DFT (PBEsol) run on Al3GaO6 [#146], Ti_Ga, sublattice concentration 1/4 finished: cell length a = 4.844 Å, length of lattice vector c = 13.15 Å, average nearest-neighbor distance at the 6-coordinate dopant site = 2.034 Å, ΔV_atom/V_atom = 0.675 %
DFT (PBEsol) run on Sn2Si2CGe3 [R3m], As substituting for Ge (site 1 of 3), 1 in 12 finished: cell length a = 3.926 Å, length of lattice vector c = 38.80 Å, average nearest-neighbor distance at the 4-coordinate dopant site = 2.524 Å, ΔV_atom/V_atom = 0.209 %